Simulation summary

formula, case, theory, remark, bond dissociation energy at 0 K [eV]
gas-phase dissociation Si(SiMe3)Cl3 → Si(SiMe3)Cl2 + Cl, -, PBE0-D3(BJ)//ωB97X-D3(BJ), not checked against measurements, 4.52
the gas-phase dissociation RuI2 → RuI + I, -, B2GP-PLYP-D3(BJ)//ωB97X-D3(BJ), "not checked against measurements; includes a large, rough spin-orbit shift", 2.72
unimolecular decomposition of Nb(O)H3(g) to Nb(O)H2(g) and H(g), -, r2SCAN-D4//ωB97X-D3(BJ), not checked against measurements, 2.88
unimolecular decomposition of Al(O)H(g) to AlO(g) and H(g), -, CCSD(T)//ωB97X-D3(BJ), not checked against measurements, 3.16
gas-phase dissociation i-C3F7 → C3F6 + F, parent molecule: heptafluoroisopropyl radical, PBE0-D3(BJ)//ωB97X-D3(BJ), not checked against measurements, 2.88
gas-phase dissociation B(NHMe)3 → B(NHMe)2 + NHMe, -, ωB97M-V//ωB97X-D3(BJ), not checked against measurements, 5.14
the gas-phase dissociation P2 → P + P, parent molecule: diphosphorus, ωB97M-V//ωB97X-D3(BJ), not checked against measurements, 5.10
vapor-phase TiH3(SH) splitting into neutral TiH3 and SH fragments, -, CCSD(T)//ωB97X-D3(BJ), not checked against measurements, 3.37
gas-phase dissociation GeH3(SMe) → GeH3 + SMe, -, CCSD(T)//ωB97X-D3(BJ), not checked against measurements, 3.15
gas-phase dissociation AlH2Me → AlH2 + CH3, -, PBE0-D3(BJ)//ωB97X-D3(BJ), not checked against measurements, 3.35
the gas-phase dissociation HfH2Cl → HfH2 + Cl, -, CCSD(T)//ωB97X-D3(BJ), not checked against measurements, 5.38
gas-phase dissociation AsCl2(OEt) → AsCl2 + OEt, -, B2GP-PLYP-D3(BJ)//ωB97X-D3(BJ), not checked against measurements; a structure keeps a stray imaginary mode, 3.23